Calculated properties

Calculations on an In dangling bond (backed by two As and one O) near the interface of HfO2 on In-terminated InAs(001) (0.3 Å into the InAs from interface 1, the upper cation-terminated (001) face of InAs against HfO2, total charge +1, reaction: In-H + H in a bond of the channel → bare In + H2) with HISS (remark: one path at one site in one model; the bonds that change differ from those named; not checked against measurements) yield an energy of the initial state relative to the neutral dangling bond alone, H2 in the gas and a hole at the valence edge of InAs of -1.10 eV, an energy of the transition state relative to the neutral dangling bond alone, H2 in the gas and a hole at the valence edge of InAs of -0.17 eV and an energy of the final state relative to the neutral dangling bond alone, H2 in the gas and a hole at the valence edge of InAs of -1.08 eV.